Simulation summary

| Compound | Case | Theory | κ_lat (a axis) [W/mK] | LTC along the b-axis [W/mK] | κL along c [W/mK] |
|---|---|---|---|---|---|
| ilmenite-type NiMnO3 | T/K = 600 | r2SCAN+U | 11 | 11 | 9.7 |